Calculated properties

Crystal & Space group & System & Method & Remark & Result \\
\hline
CaMg2Rh(010) surface & Pnma, No. 62 & t_film = 7.8 Å & r2SCAN & - & γ_surf 0.87 J/m2 \\
HfCuSn & P31m & Au substituting for Cu, 1 in 9 & r2SCAN & - & average DOS within approximately ±0.4 eV of the Fermi level 0.418 states/eV per atom \\
Y3IrCuNiAl3 & P-6, No. 174 & - & HSE06 & doubtful: it includes the strain energy of another functional's geometry & E_form -0.72 eV per atom \\
TlFeBr3 & Pnma & (001) surface, 22.6 Å film & HSE06 & - & magnetic moment per atom 0.80 μB per atom \\